Task: estimate the PET-OMat-S (machine-learned potential) result for monoclinic HfZr$_2$Ti$_6$CN$_2$ (Cm).
Answer: shear sound speed (polycrystalline) 3.246 km/s and Debye temperature from elastic wave velocities 433.5 K

Task: estimate the r²SCAN result for monoclinic LuScSi$_2$O$_7$ (C2).
Answer: shear sound speed (polycrystalline) 3.846 km/s and Debye temperature from elastic wave velocities 558.7 K

Q: What does PBEsol give for Na4GaBr5 (I4/m)?
A: The shear sound speed (polycrystalline) is 1.781 km/s and the Debye temperature from elastic wave velocities is 197.7 K.

Q: What does PBEsol give for monoclinic Cd$_2$Si$_2$P$_3$Sb (C2)?
A: The shear sound speed (polycrystalline) is 2.761 km/s and the Debye temperature from elastic wave velocities is 323.4 K.

Q: What does PBEsol give for orthorhombic Mg$_3$Hf$_3$Ir$_3$InGa$_2$ (Imm2)?
A: The shear sound speed (polycrystalline) is 2.096 km/s and the Debye temperature from elastic wave velocities is 275.6 K.

Task: estimate the PBEsol result for tetragonal BaEu$_4$Mg (P4/mmm).
Answer: shear sound speed (polycrystalline) 1.433 km/s and Debye temperature from elastic wave velocities 139.9 K

Task: estimate the HSE06 result for Be4SO3 (P-43m).
Answer: shear sound speed (polycrystalline) 6.572 km/s and Debye temperature from elastic wave velocities 1059 K

Task: estimate the PET-OMAD-S (machine-learned potential) result for Y2VPO8 (I-4m2).
Answer: shear sound speed (polycrystalline) 3.580 km/s and Debye temperature from elastic wave velocities 513.8 K

Q: What does r²SCAN give for monoclinic Ba$_2$SrAl$_2$As$_4$ (C2/m)?
A: The shear sound speed (polycrystalline) is 2.268 km/s and the Debye temperature from elastic wave velocities is 245.8 K.

Task: estimate the SevenNet-l3i5 (machine-learned potential) result for Nb2VFe3Ir3Ni3 (P-1).
Answer: shear sound speed (polycrystalline) 2.289 km/s and Debye temperature from elastic wave velocities 325.3 K

Task: estimate the PBEsol result for monoclinic CaLi$_2$SiSTe$_3$ (Cm).
Answer: shear sound speed (polycrystalline) 1.848 km/s and Debye temperature from elastic wave velocities 208.7 K

Task: estimate the MACE-MPA-0 (machine-learned potential) result for monoclinic Ni$_5$PtCu$_4$Ga$_2$ (C2/m).
Answer: shear sound speed (polycrystalline) 2.532 km/s and Debye temperature from elastic wave velocities 367.4 K